Th2TiN3 (Immm), (010) surface; r²SCAN; work function φ 2.94 eV
Cu3Ga3Si5P8S4 (I-4); HSE06; formation energy per atom -0.44 eV atom⁻¹